First-principles data

At the r2SCAN+rVV10 level, O5 Rb4 Sr1 Tl4 [I4/mmm] shows a volume per atom of 26.7 Å³/atom.
According to PBE, rock-salt SnS [Fm-3m] has a D_calc of 5.01 g/cm^3, an energy above the convex hull of competing phases of 44 meV atom⁻¹, a crystal binding energy relative to isolated atoms of 3.53 eV/atom and a D(EF) of 0.01 per eV per atom. As measured, SnS (Pnma) has a cohesive energy of 682 kJ/mol (heats of formation). As measured, SnS (orthorhombic, Pnma) has a density of 5.2 g/cm³.
According to r2SCAN, Ba2 Ca1 O7 Si2 [P-42_1m] has a D_calc of 4.05 g/cm^3, an energy above the convex hull of competing phases of 21 meV atom⁻¹ and a crystal binding energy relative to isolated atoms of 6.21 eV/atom.
According to HSE06+D3, Ag1 Cl6 Tc1 [C2] has a volume per atom of 22.3 Å³/atom.
According to PBE, C54 TiGe2 [Fddd] has an enthalpy of formation of -0.42 eV/atom.
At the r2SCAN+D4 level, (POCl3)(Cl2) [P21/m] shows a D_calc of 2.08 g/cm^3 and an energy above the convex hull of competing phases of 9 meV atom⁻¹.
At the rev-vdW-DF2 level, In1 S2 Tl1 [R-3m] shows a D_calc of 6.57 g/cm^3 and an energy above the convex hull of competing phases of -31 meV atom⁻¹.
At the r2SCAN+U level, Ba2 Ni1 O5 Sr2 [R-3m] shows a D_calc of 5.87 g/cm^3 and an energy above the convex hull of competing phases of 166 meV atom⁻¹.